Simulation summary

Within r2SCAN on r2SCAN+rVV10 geometries, a surface Zn atom (bonded to 3 O, and to Cl of the adsorbate; 1.3 Å below the adsorbate-free surface's top heavy atom) beside reacted Si2Cl6 (split into Cl5Si2 (on O) and Cl (on Zn)) on hydroxylated w-ZnO(0001) with a bridging OH coverage of 5.6 nm⁻² (adsorbed at a surface density of 0.92 × 10¹⁴ per cm²) (remark: the slab has an unscreened polarization field; other products may be lower) is found to have a Bader charge on Zn in the ground state of 1.25 e and a Bader atomic charge q(Zn) in the core-hole final state, hole charge counted of 1.83 e.